Calculated properties

| Crystal | Space group | Theory | net magnetization [μB per atom] |
|---|---|---|---|
| cubic Co8Ni12Cu3B6 | Fm-3m, cubic | PBEsol | 0.32 |
| monoclinic La2PtH3O2 | C2/m, monoclinic | r²SCAN | 0.00 |
| hexagonal KAgSe | P63/mmc, hexagonal | r²SCAN | 0.00 |
| orthorhombic Ca2NiO2(AsO4) | Cmc21, orthorhombic | r2SCAN+U | 0.00 |